Task: estimate the r²SCAN+D3(BJ) result for Ba3CdO4 (Cmmm) (on the lattice of Ba3SrO4).
Answer: lowest optical phonon frequency at Γ (imaginary shown as negative) -129.5 1/cm, average high-frequency dielectric constant 4.478 and static refractive index n(0) averaged over directions 2.116

Q: What does PET-OMat-S (machine-learned potential) give for B19 AuTi (-2% (100) biaxial strain)?
A: The lowest optical phonon frequency at Γ (imaginary shown as negative) is 70.52 1/cm.

Task: estimate the DFT-r2SCAN result for lithium niobate-type GeO₃Zn.
Answer: lowest optical phonon frequency at Γ (imaginary shown as negative) 125.9 1/cm, κl,avg (300 K) 10.70 W m⁻¹ K⁻¹, 300 K lattice thermal conductivity (LTC) transverse to the c axis 10.52 W m⁻¹ K⁻¹, lattice contribution to the c-axis thermal conductivity at 300 K 11.05 W m⁻¹ K⁻¹ and κl,avg (300 K, no isotope scattering) 10.91 W m⁻¹ K⁻¹

Task: estimate the DFT-PBEsol result for Ge2Sn2S3Se (R3m) (+1.12% shear strain between [1-100] and [0001]).
Answer: lowest optical phonon frequency at Γ (imaginary shown as negative) 26.49 1/cm